With r2SCAN+U shifted to the HSE06 gap, we obtain for Ce2NCl2F (Ibam, #72) a direct absorption onset at α = 1 μm⁻¹ of 3.66 eV, a calculated energy difference ΔE (absorption onset minus band gap) of 0.55 eV, a direct absorption onset at α = 10 μm⁻¹ of 5.35 eV, a direct absorption coefficient at 589 nm of 0.00 per μm and a limiting efficiency of a 0.5-micrometre-thick solar cell based on the direct absorption spectrum of 1.4 %. With r2SCAN shifted to the HSE06 gap, we obtain for TlNbO4 (P2/c, #13) a direct absorption onset at α = 1 μm⁻¹ of 3.68 eV, a calculated energy difference ΔE (absorption onset minus band gap) of 0.12 eV, a direct absorption onset at α = 10 μm⁻¹ of 4.10 eV, a direct absorption coefficient at 589 nm of 0.00 per μm and a limiting efficiency of a 0.5-micrometre-thick solar cell based on the direct absorption spectrum of 0.6 %. Calculations on MnCr2SnO6 (R3, #146) with r2SCAN+U shifted to the HSE06 gap yield a direct absorption onset at α = 1 μm⁻¹ of 3.80 eV, a calculated energy difference ΔE (absorption onset minus band gap) of 0.46 eV, a direct absorption onset at α = 10 μm⁻¹ of 4.05 eV, a direct absorption coefficient at 589 nm of 0.00 per μm and a limiting efficiency of a 0.5-micrometre-thick solar cell based on the direct absorption spectrum of 0.4 %. With r2SCAN+U shifted to the HSE06 gap, we obtain for Ni(VO)2(PO4)2·4H2O (I4/m, #87) a direct absorption onset at α = 1 μm⁻¹ of 4.18 eV, a calculated energy difference ΔE (absorption onset minus band gap) of 0.29 eV, a direct absorption onset at α = 10 μm⁻¹ of 6.58 eV, a direct absorption coefficient at 589 nm of 0.00 per μm and a limiting efficiency of a 0.5-micrometre-thick solar cell based on the direct absorption spectrum of 0.0 %. Calculations on C7H5Cl5OTi (P-1, #2) with r2SCAN+rVV10 shifted to the HSE06 gap yield a direct absorption onset at α = 1 μm⁻¹ of 3.10 eV, a calculated energy difference ΔE (absorption onset minus band gap) of 0.03 eV, a direct absorption onset at α = 10 μm⁻¹ of 3.25 eV, a direct absorption coefficient at 589 nm of 0.00 per μm and a limiting efficiency of a 0.5-micrometre-thick solar cell based on the direct absorption spectrum of 3.5 %. With r2SCAN shifted to the HSE06 gap + spin-orbit coupling, we obtain for Ba3SrPa2O9 (C2) a direct absorption onset at α = 1 μm⁻¹ of 5.44 eV, a calculated energy difference ΔE (absorption onset minus band gap) of 0.62 eV, a direct absorption onset at α = 10 μm⁻¹ of 6.09 eV, a direct absorption coefficient at 589 nm of 0.00 per μm and a limiting efficiency of a 0.5-micrometre-thick solar cell based on the direct absorption spectrum of 0.0 %. Calculations on C12H10Cl2HgN4O2 (P2/c, #13) with r2SCAN+rVV10 shifted to the HSE06 gap yield a direct absorption onset at α = 1 μm⁻¹ of 3.88 eV, a calculated energy difference ΔE (absorption onset minus band gap) of 0.00 eV, a direct absorption onset at α = 10 μm⁻¹ of 3.94 eV, a direct absorption coefficient at 589 nm of 0.00 per μm and a limiting efficiency of a 0.5-micrometre-thick solar cell based on the direct absorption spectrum of 0.1 %. With r2SCAN shifted to the HSE06 gap, we obtain for Fr2Na3H5 (C2/m, #12) a direct absorption onset at α = 1 μm⁻¹ of 4.16 eV, a calculated energy difference ΔE (absorption onset minus band gap) of 0.16 eV, a direct absorption onset at α = 10 μm⁻¹ of 4.46 eV, a direct absorption coefficient at 589 nm of 0.00 per μm and a limiting efficiency of a 0.5-micrometre-thick solar cell based on the direct absorption spectrum of 0.0 %. With r2SCAN shifted to the HSE06 gap, we obtain for KBaYB6O12 (R3, #146) a direct absorption onset at α = 1 μm⁻¹ of 7.55 eV, a calculated energy difference ΔE (absorption onset minus band gap) of 0.51 eV, a direct absorption onset at α = 10 μm⁻¹ of 8.34 eV, a direct absorption coefficient at 589 nm of 0.00 per μm and a limiting efficiency of a 0.5-micrometre-thick solar cell based on the direct absorption spectrum of 0.0 %. Calculations on FeNbO4 (Pna2_1, #33) with r2SCAN+U shifted to the HSE06 gap yield a direct absorption onset at α = 1 μm⁻¹ of 3.74 eV, a calculated energy difference ΔE (absorption onset minus band gap) of 0.16 eV, a direct absorption onset at α = 10 μm⁻¹ of 3.95 eV, a direct absorption coefficient at 589 nm of 0.00 per μm and a limiting efficiency of a 0.5-micrometre-thick solar cell based on the direct absorption spectrum of 0.4 %. With r2SCAN shifted to the HSE06 gap, we obtain for KLa5S8 (I-4, #82) a direct absorption onset at α = 1 μm⁻¹ of 3.18 eV, a calculated energy difference ΔE (absorption onset minus band gap) of 0.28 eV, a direct absorption onset at α = 10 μm⁻¹ of 3.47 eV, a direct absorption coefficient at 589 nm of 0.00 per μm and a limiting efficiency of a 0.5-micrometre-thick solar cell based on the direct absorption spectrum of 3.5 %. Calculations on NiPdO3 (R-3, #148) with r2SCAN+U shifted to the HSE06 gap yield a direct absorption onset at α = 1 μm⁻¹ of 2.92 eV, a calculated energy difference ΔE (absorption onset minus band gap) of 0.12 eV, a direct absorption onset at α = 10 μm⁻¹ of 2.99 eV, a direct absorption coefficient at 589 nm of 0.00 per μm and a limiting efficiency of a 0.5-micrometre-thick solar cell based on the direct absorption spectrum of 5.3 %. With r2SCAN shifted to the HSE06 gap, we obtain for RbLiLa2O4 (Cmcm, #63) a direct absorption onset at α = 1 μm⁻¹ of 5.04 eV, a calculated energy difference ΔE (absorption onset minus band gap) of 0.37 eV, a direct absorption onset at α = 10 μm⁻¹ of 5.87 eV, a direct absorption coefficient at 589 nm of 0.00 per μm and a limiting efficiency of a 0.5-micrometre-thick solar cell based on the direct absorption spectrum of 0.0 %. Calculations on GePoO4 (I4_1/amd, #141) with r2SCAN shifted to the HSE06 gap + spin-orbit coupling yield a direct absorption onset at α = 1 μm⁻¹ of 3.64 eV, a calculated energy difference ΔE (absorption onset minus band gap) of 0.13 eV, a direct absorption onset at α = 10 μm⁻¹ of 3.73 eV, a direct absorption coefficient at 589 nm of 0.00 per μm and a limiting efficiency of a 0.5-micrometre-thick solar cell based on the direct absorption spectrum of 0.7 %. With r2SCAN shifted to the HSE06 gap, we obtain for PdPtF6 (R-3) a direct absorption onset at α = 1 μm⁻¹ of 3.60 eV, a calculated energy difference ΔE (absorption onset minus band gap) of 0.44 eV, a direct absorption onset at α = 10 μm⁻¹ of 4.00 eV, a direct absorption coefficient at 589 nm of 0.00 per μm and a limiting efficiency of a 0.5-micrometre-thick solar cell based on the direct absorption spectrum of 0.8 %. Calculations on Na2MgMnCl6 (R3, #146) with r2SCAN+U shifted to the HSE06 gap yield a direct absorption onset at α = 1 μm⁻¹ of 5.69 eV, a calculated energy difference ΔE (absorption onset minus band gap) of 0.01 eV, a direct absorption onset at α = 10 μm⁻¹ of 6.40 eV, a direct absorption coefficient at 589 nm of 0.00 per μm and a limiting efficiency of a 0.5-micrometre-thick solar cell based on the direct absorption spectrum of 0.0 %.